DFT results

Crystal  Space group  Method  Result
LiBe(SO4)F  No. 11  DFT-HSE06  computed band gap 8.65 eV
Li2InGaS4  No. 7  DFT-r2SCAN  net magnetic moment 0.00 μB/atom
Na2MgGeS4  No. 7  DFT-r2SCAN  density 2.30 g/cm³; energy above competing phases 23 meV/atom; cohesive energy 3.59 eV/atom
Ir5Pt4Pb  P4/mmm  DFT-PBE  density 20.42 g/cm³; energy above competing phases 71 meV/atom; cohesive energy 6.15 eV/atom; states at Fermi level 0.82 per eV per atom
LaAu2Al2  No. 139  DFT-r2SCAN  volume 21.0 Å³/atom
CrAsO4  No. 63  DFT-r2SCAN  largest atomic moment 2.38 μB; magnetisation 0.00 T; lead of parallel spins over the best other order -12 meV per magnetic atom
LaCl2F  No. 15  DFT-HSE06  computed least direct gap 6.53 eV
LiFePdF6  No. 102  DFT-r2SCAN  volume 11.9 Å³/atom